Calculated properties

At the r2SCAN+U level, Li2Fe2Mo3O12 [Pbcn] shows a Bader partial charge averaged over Li sites of 0.91 e, a Bader partial charge averaged over Fe sites of 1.59 e, a Bader partial charge averaged over Mo sites of 2.78 e and a Bader partial charge averaged over O sites of -1.11 e. At the r2SCAN meta-GGA level, NiRh2Ge [#225] shows a volume scaling exponent of the magnetic moment of 1.08 and an incompressibility K of 222 GPa. At the r2SCAN meta-GGA level, Al4BaO7 [#31] shows a K/G of 1.17, a compressional wave velocity of 5.23 km s⁻¹, a sound velocity vT (shear mode) of 3.30 km s⁻¹, an average acoustic velocity of 3.63 km s⁻¹, a characteristic Debye temperature Θ of 455 K and a minimum lattice thermal conductivity κ_min of 1.2 W/(m K). At the r2SCAN+rVV10 level, PbHfBr6 [C2/m] shows an effective mass of electrons at an angle of 6° to [101] of 0.77 m0, an effective mass of electrons at an angle of 7° to [10−1] of 1.5 m0 and an electron effective mass along the b axis of 11 m0. According to r2SCAN meta-GGA, Al2Ra3Ge2 [#71] has a ⟨V_Bader⟩(Ra) of 36.2 Å3, a ⟨V_Bader⟩(Al) of 22.5 Å3 and a ⟨V_Bader⟩(Ge) of 43.6 Å3. According to r2SCAN meta-GGA, Nb2Mg3O8 [#12] has a 4d orbital population per Nb atom (occupied states) of 2.6, a DOS-weighted average of E − E_VBM over occupied Nb 4d states of -3.25 eV, a 2p orbital population per O atom (occupied states) of 5.1 and a DOS-weighted average of E − E_VBM over occupied O 2p states of -2.08 eV. At the r2SCAN meta-GGA level, ordered Cs0.5Na0.5OsO4 [#164] shows an absolute value of the spin moment μS at the Os site (SOC included) of 0.30 Bohr magnetons. At the HSE06 hybrid DFT level, BaGeO3 [#15] shows a calculated band gap of 5.15 eV.